Calculated properties

Calculations on PH3 adsorbed on amorphous SiO2 with 4.1 Si-CH3 per nm² (coverage 0.69 per nm², intact) with r2SCAN+rVV10 (remark: one small patch, and a learned potential made the glass) yield a deformation energy of the surface of 0.00 eV, a deformation energy of the adsorbate of 0.00 eV, an interaction energy of the deformed adsorbate and surface of -0.30 eV, a nonlocal dispersion term of the adsorption energy of -0.18 eV, a zero-point energy change on adsorption of 0.03 eV and a highest harmonic wavenumber of the adsorbate of 2412 cm-1.